DFT results

PBE+U gives Na6Mn7O14 (R-3) a net moment of 1.00 μB/atom.
PBEsol predicts that cubic AgInFe₄O₈ (F4̄3m, No. 216) (remark: not the ground state; doubtful) has a net moment of 1.25 μB/atom.
PBEsol gives trigonal MnCoSeTe (P3m1, No. 156) (+1.5% uniaxial strain along [0001], other dimensions held) a net moment of 0.78 μB/atom.
PBEsol gives rhombohedral Ni₃Fe₂S₂ (R3̄m, No. 166) a net moment of 1.05 μB/atom.